Computed values

* Mg2ZrTiO6 [R3]: DFT (LDA) calculated VBM–CBM gap 3.58 eV